{"formula": "BN (boron nitride)", "case": "two-dimensional crystal", "xc": "HSE06@PBE", "ionization energy [eV]": 6.62}
{"formula": "CuGaBr₄", "case": "two-dimensional crystal, biaxially strained in plane by +2%", "xc": "GGA-PBEsol", "ionization energy [eV]": 5.16}
{"formula": "WTe₂ (tungsten(IV) telluride)", "case": "two-dimensional crystal, biaxially strained in plane by +2%", "xc": "GGA-PBE", "ionization energy [eV]": 4.17}
{"formula": "TiSnF₈", "case": "two-dimensional crystal, biaxially strained in plane by -2%", "xc": "LAK", "ionization energy [eV]": 11.27}